Computed values

| formula | space group | functional | remark | result |
|---|---|---|---|---|
| GaAu₂Te₃ | No. 9 | r2SCAN+rVV10 | - | 46 component of the elastic stiffness tensor in Voigt notation -5.0 GPa |
| MnCoSe₄ | No. 10 | r2SCAN+rVV10 | - | plasma frequency ωp 3.18 eV; Fermi velocity vF (rms) 4.21 ×10⁵ m/s; interconnect figure of merit ρλ 22.1 ×10⁻¹⁶ Ω m²; smallest intraband plasma frequency 2.54 eV; maximum plasma frequency 3.51 eV; ρλ along the most favorable axis 18.0 ×10⁻¹⁶ Ω m² |
| C₂₂H₃₀MgO₁₀ | No. 2 | r2SCAN+rVV10 | - | me* (5° from [100]) 2.7 m_0; electron effective mass me* at 9° to [01−1] 11 m_0 |
| Mo₂RhCsO₈ | No. 12 | HSE06 | - | theoretical Eg (direct) 3.17 eV; theoretical electronic band gap Eg with SOC included 3.01 eV |
| PtBaF₆ | No. 166 | r2SCAN | - | mean Ba Bader volume 22.9 Å^3; mean Pt Bader volume 12.4 Å^3; mean F Bader volume 13.7 Å^3 |
| CoV3O8 | P1 | r2SCAN+U | - | energy above the convex hull 78 meV/atom; theoretical density 2.15 g/cm^3 |
| Fe₆MnGe₆ | No. 191 | r2SCAN | - | plasma frequency ωp 4.47 eV; Fermi velocity vF (rms) 5.13 ×10⁵ m/s; interconnect figure of merit ρλ 14.2 ×10⁻¹⁶ Ω m²; smallest intraband plasma frequency 3.47 eV; maximum plasma frequency 6.00 eV; ρλ along the most favorable axis 8.76 ×10⁻¹⁶ Ω m² |
| Co₃CrP₄ | No. 6 | r2SCAN | metallic, and in good metals electrons carry most of the heat | bulk-to-shear modulus ratio 1.39; longitudinal wave velocity 7.29 km s⁻¹; transverse acoustic velocity 4.42 km s⁻¹; mean sound speed 4.89 km s⁻¹; Debye temperature 645 K; minimum lattice thermal conductivity 1.8 W/(m·K) |
| Sn₂Pd₄MgLi | No. 166 | r2SCAN | - | mean Bader charge on lithium atoms 0.86 e; mean Bader charge on magnesium atoms 1.61 e; mean Bader charge on palladium atoms -0.83 e; mean Bader charge on tin atoms 0.43 e |
| La2Mg4RuIr | Amm2 | r2SCAN | - | cell volume per atom 23.1 Å³/atom |
| PbS₃ | No. 11 | r2SCAN+rVV10 | - | effective mass of electrons 0.27 m_0 |
| Ga₂Fe₆C | No. 123 | r2SCAN | - | plasma frequency ωp 2.74 eV; Fermi velocity vF (rms) 2.56 ×10⁵ m/s; interconnect figure of merit ρλ 18.9 ×10⁻¹⁶ Ω m²; smallest intraband plasma frequency 1.85 eV; maximum plasma frequency 3.09 eV; ρλ along the most favorable axis 15.9 ×10⁻¹⁶ Ω m² |
| C10H8Cl3N3OS | P-1 | r2SCAN+rVV10 | - | n(N 2p) per atom summed over filled states 3.4; occupied N 2p band center relative to the valence band maximum -4.55 eV; n(S 3p) per atom summed over filled states 3.1; occupied S 3p band center relative to the valence band maximum -4.84 eV; n(Cl 3p) per atom summed over filled states 5.0; occupied Cl 3p band center relative to the valence band maximum -4.05 eV |
| Fr₂SeF₆ | No. 164 | HSE06 | - | theoretical Eg (direct) 5.71 eV; theoretical electronic band gap Eg with SOC included 5.44 eV; theoretical minimum vertical band gap in the presence of SOC 5.60 eV |
| BaHg2F8 | I422 | HSE06 | - | theoretical Eg (direct) 2.38 eV; theoretical electronic band gap Eg with SOC included 2.27 eV |
| AuCu₅Ge₂ | No. 139 | r2SCAN | - | resistivity–mean free path product along the worst axis 8.42 ×10⁻¹⁶ Ω m² |